First-principles data

- Cs$_2$Au$_4$AsP in Amm2, #38: DFT-HSE06 energy of mixing from CsAu2P and CsAu2As in the Cmcm structure 3.460 meV/atom